First-principles data

HSE06 gives a Ga dangling bond (backed by three As) with Si in place of the Ga near the interface of Al2O3 on In0.5Ga0.5As(110) (In₀.₅Ga₀.₅As side of interface 2, the lower (110) face of In₀.₅Ga₀.₅As against Al₂O₃, 0.8 Å in) (remark: one site in one model; shallow levels aren't counted) a stable charge with the Fermi level at the VBM of In0.5Ga0.5As of 2 e and a stable charge with the Fermi level at the CBM of In0.5Ga0.5As of 0.00 e.